First-principles data

Task: estimate the DFT-r2SCAN result for tetragonal YGa6 (space group #125).
Answer: ΔH_f -0.34 eV per atom

Task: estimate the DFT-r2SCAN result for trigonal CsPd3Tl2Pb3 (space group #156).
Answer: ΔH_f -0.24 eV per atom

Task: estimate the DFT-r2SCAN result for hexagonal TaFe3B2 (space group #191) (nonmagnetic calculation).
Answer: ΔH_f -0.13 eV per atom

Q: What does DFT-r2SCAN give for rhombohedral PbMnF6 (space group #166)?
A: The ΔH_f is -2.69 eV per atom.

Task: estimate the DFT-r2SCAN result for monoclinic Li47N11Te7 (space group #8).
Answer: ΔH_f -0.68 eV per atom

Q: What does DFT-r2SCAN give for tetragonal RbMnSb2 (space group #139)?
A: The ΔH_f is -0.37 eV per atom.

Q: What does DFT-r2SCAN give for tetragonal Sc2OsSn (space group #123)?
A: The ΔH_f is -0.59 eV per atom.

Task: estimate the HSEsol result for orthorhombic K2AgAs (space group #63).
Answer: ΔH_f -0.44 eV per atom

Q: What does DFT-r2SCAN give for tetragonal Pt2SeBr2 (space group #119)?
A: The ΔH_f is -0.37 eV per atom.

Task: estimate the DFT-r2SCAN result for cubic Y12Ni6Pb (space group #204).
Answer: ΔH_f -0.37 eV per atom

Q: What does DFT-PBE give for cubic Rb2KCrF6 (space group #225)?
A: The ΔH_f is -2.82 eV per atom.

Task: estimate the DFT-r2SCAN result for hexagonal HfZr2B6 (space group #191).
Answer: ΔH_f -1.06 eV per atom

Q: What does DFT-r2SCAN give for monoclinic RbK4IO6 (space group #8)?
A: The ΔH_f is -1.35 eV per atom.

Q: What does DFT-r2SCAN give for tetragonal CaLaRe4Si4C2 (space group #123)?
A: The ΔH_f is -0.35 eV per atom.

Q: What does r²SCAN+U give for rhombohedral Cs4CdNi3F12 (space group #166)?
A: The ΔH_f is -2.66 eV per atom.

Q: What does HSEsol give for K4La7Cl25 (space group Pm)?
A: The ΔH_f is -2.55 eV per atom.

Q: What does DFT-r2SCAN give for orthorhombic GdNiAl4 (space group #63)?
A: The ΔH_f is -0.57 eV per atom.

Q: What does DFT-PBE give for orthorhombic GdNiSi3 (space group #65)?
A: The ΔH_f is -0.69 eV per atom.

Q: What does DFT-r2SCAN give for orthorhombic CuCo2S3 (space group #20)?
A: The ΔH_f is -0.43 eV per atom.

Q: What does DFT-r2SCAN give for tetragonal (PH4)(HF2) (space group #113)?
A: The ΔH_f is -0.85 eV per atom.

Q: What does DFT-r2SCAN give for hexagonal BaSi3 (space group #194)?
A: The ΔH_f is -0.23 eV per atom.

Measurements on RuO2 (P42/mnm) find a formation enthalpy of -1.054 eV/atom.
Q: What does r²SCAN+rVV10 give for monoclinic ruthenium(IV) oxide (space group #11) (nonmagnetic calculation)?
A: The ΔH_f is -1.00 eV per atom.

Q: What does DFT-r2SCAN give for orthorhombic TiWC2 (space group #62)?
A: The ΔH_f is -0.34 eV per atom.

Task: estimate the DFT-r2SCAN result for hexagonal SrLaNi2As2 (space group #194).
Answer: ΔH_f -1.03 eV per atom